Within r²SCAN, a (100)-oriented Fe2CoSi3 surface (space group Cmmm) is found to have a surface energy of 1.35 J/m^2. Within r²SCAN, a (112)-oriented FeRhAl2 surface (space group I4/mmm) is found to have a surface energy of 1.93 J/m^2.